Simulation summary

Q: What does SevenNet-l3i5 (machine-learned potential) give for löllingite-type ruthenium diarsenide (-1.5% axial strain in the [010] direction)?
A: The energy relative to the unstrained structure is 1.875 meV/atom and the uniaxial normal stress (compression negative) is -2.247 GPa.

Q: What does rigid-ion Morse (force field) give for Ba2SnTiO6 (#38) ((001) plane strained biaxially by +1%, remaining dimensions unchanged) (remark: doubtful)?
A: The energy relative to the unstrained structure is 3.153 meV/atom and the mean in-plane stress σ∥ (positive = tensile) is 3.653 GPa.

Task: estimate the PBEsol result for 3C-carborundum (#216) ((001) biaxial strain, ε = +3%).
Answer: energy relative to the unstrained structure 23.14 meV/atom and mean in-plane stress σ∥ (positive = tensile) 11.69 GPa

Task: estimate the LDA result for gamma-InSe (R3m) (+0.8% uniaxial strain along [11-20]) (remark: doubtful: it includes the strain energy of another functional's geometry).
Answer: energy relative to the unstrained structure 1.018 meV/atom

Q: What does PET-OMat-S (machine-learned potential) give for MnFePt6 (#123) ((001) biaxial strain, ε = +1%)?
A: The energy relative to the unstrained structure is 1.986 meV/atom and the mean in-plane stress σ∥ (positive = tensile) is 2.100 GPa.

Q: What does MACE-MPA-0+D3(BJ) (machine-learned potential) give for WMoS3Te (P3m1) (-4.5% biaxial strain in the (0001) plane, other dimensions held)?
A: The energy relative to the unstrained structure is 77.25 meV/atom and the mean in-plane stress σ∥ (positive = tensile) is -16.19 GPa.

Task: estimate the revPBE+D3(BJ) result for MgZnO2 (#166) ((0001) plane strained biaxially by +2%, remaining dimensions unchanged).
Answer: energy relative to the unstrained structure 8.558 meV/atom and mean in-plane stress σ∥ (positive = tensile) 7.492 GPa

Q: What does PBEsol give for tin monocarbide (SnC) (#186) (-2.4% axial strain in the [1-100] direction)?
A: The energy relative to the unstrained structure is 7.013 meV/atom and the uniaxial normal stress (compression negative) is -5.666 GPa.